At the LAK on r2SCAN geometries level, an O atom (bonded to 3 Ga; 2.47 Å from the defect) at interstitial H (charge -1; as H on metal; nearest metals Ga at 1.6 Å, Zn at 1.8 Å, Ga at 2.8 Å, Ga at 2.9 Å and Ga at 3.0 Å) in amorphous In-Ga-Zn oxide (In:Ga:Zn = 1:4:1) (remark: such values missed their lab check; a learned potential made the glass; usually not the lowest form at this charge) shows a ¹⁷O QCC (C_Q) of 6.70 MHz.

At the LAK on r2SCAN geometries level, an O atom (bonded to 1 In and 3 Ga; 3.37 Å from the defect) at an O vacancy holding one H (charge -1; as H on metal; the missing O was bonded to 1 In, 2 Ga and 1 Zn; nearest metals In at 1.6 Å, Ga at 2.0 Å, Ga at 2.1 Å, Zn at 2.7 Å and Ga at 3.5 Å) in amorphous In-Ga-Zn oxide (In:Ga:Zn = 2:3:1) (remark: such values missed their lab check; a learned potential made the glass; it may ionize in a larger cell; metals trap two of the electrons, and in HSE06 such forms are almost never as stable as charge +1; the sign means little, as η is near 1) shows a ¹⁷O QCC (C_Q) of -2.10 MHz.

According to HSE06 on r2SCAN geometries, an O atom (bonded to 3 Ga; 2.15 Å from the defect) at interstitial H (charge +1; as a hydroxyl; nearest metals Ga at 2.4 Å, Zn at 2.5 Å, Zn at 2.6 Å, Ga at 2.8 Å and Ga at 3.1 Å) in amorphous Ga-Zn mixed oxide with a molar Ga-to-Zn ratio of 2:1 (remark: such values missed their lab check; a learned potential made the glass) has a ¹⁷O QCC (C_Q) of 5.25 MHz.

At the HSE06 on r2SCAN geometries level, an O atom (bonded to 2 Ga and 2 Zn; 3.21 Å from the defect) at an O vacancy (charge 0; the missing O was bonded to 1 Ga and 3 Zn; nearest metals Zn at 1.6 Å, Zn at 1.6 Å, Zn at 1.9 Å, Ga at 2.2 Å and Ga at 3.2 Å) in amorphous Ga-Zn mixed oxide with a molar Ga-to-Zn ratio of 1:1 (remark: such values missed their lab check; a learned potential made the glass) shows a ¹⁷O QCC (C_Q) of 1.50 MHz.